* AgSbTe [C2/m]: r2SCAN+rVV10 electrons per atom (filled shells, Te 5s) 1.9, band centre from the Fermi level (filled shells, Te 5s) -11.58 eV, electrons per atom (filled shells, Te 5p) 4.3, band centre from the Fermi level (filled shells, Te 5p) -3.13 eV